[GGA-PBEsol] AgAl3 (space group R-3m): ρ_calc = 4.815 g/cm³, ⟨d_NN⟩ = 2.796 angstrom, a-axis length = 2.889 angstrom, length of lattice vector c = 27.03 angstrom, avg. NN distance at the Ag site (6 neighbors) = 2.789 angstrom
[LDA] TlYTe2 (space group R-3m), constrained to the KYTe2 lattice (remark: doubtful: the gap is so narrow that the bands may be inverted): harmonic mean of the directional hole effective masses = 0.175 m_0
[PET-OMat-S (machine-learned potential)] TaRuAgAl (space group I-4m2): formation enthalpy = -0.01 eV per atom
[GGA-PBEsol] Ba4TeSe3 (space group Pm-3m): formation enthalpy = -1.97 eV per atom
[GGA-PBE] InAl2As2Sb (space group I-4m2), on the lattice of GaAl2As2Sb: harmonic mean of the directional hole effective masses = 0.159 m_0
[LDA] Fe2ZrSi2 (space group I4/mmm): atomic volume = 13.1 A^3/atom
[LDA] AuCuAl (space group F-43m): C44 = 2.12 GPa, Poisson's ratio from the Hill-averaged bulk and shear moduli = 0.486
[LDA] In3P2Sb (space group I-4m2), constrained to the In3P2As lattice: theoretical minimum direct energy gap = 0.224 eV